Computed values

SevenNet-0 (machine-learned potential) run on BaSrV4Mo2O16 in C2/m finished: bulk modulus = 51 GPa
GGA-PBEsol run on Ti2Si5C7 in R3m, N substituting for C (site 6 of 7), 3.57% N (remark: doubtful) finished: net spin moment of the cell = 0.224 μB, largest spin moment on one atom = 0.017 μB
r²SCAN run on iron copper oxide FeCuO in P4/nmm, (110)-oriented surface, 8.0 Å slab (remark: not the ground state) finished: net magnetic moment = 1.28 μB per atom
HSE06+D3 run on Hf3S4Se2 in P31m, 2D form, 4 layers thick (remark: doubtful) finished: electron affinity = 4.87 eV
r2SCAN+SOC run on W2Cr2CN3 in P-6m2, B at the C position (BC), 1/4 substitution (remark: doubtful: it includes the strain energy of another functional's geometry) finished: substitution energy = -0.22 eV
r2SCAN+D3(BJ) run on strontium hafnium zirconium oxide Sr4Hf3ZrO12 in P-1, P at the O position (PO) (site 6 of 6), 1/24 substitution (remark: doubtful: it includes the strain energy of another functional's geometry) finished: substitution energy = 8.03 eV
OFR2 run on Ag2SnSb in P21/m finished: density of states within about 0.4 eV of the Fermi level = 0.369 states/eV per atom
GGA-PBEsol run on scandium iron aluminum germanide Sc2FeAl4Ge2 in I4/mmm finished: formation energy = -0.58 eV per atom
r²SCAN run on ScPd9Ag2 intermetallic in P4/mmm finished: lattice constant a = 3.965 Å, lattice constant c = 11.86 Å
rev-vdW-DF2 run on MoOBr4 in P1 (remark: doubtful) finished: hole mass (harmonic mean over directions) = 0.779 m_e
HSE12+SOC run on Ba6Pd2Zn intermetallic, film with its surfaces parallel to the (11-20) planes, thickness ≈ 8 Å, indices referred to the ordered cell, Ca substituted for the outermost Ba finished: ionization potential = 2.48 eV
SCAN+rVV10 run on scandium manganese cobalt carbide ScMnCo2C in P4/mmm finished: density of states within about 0.4 eV of the Fermi level = 0.552 states/eV per atom, spin polarisation near the Fermi level = -19.90 %, largest spin moment on one atom = 1.860 μB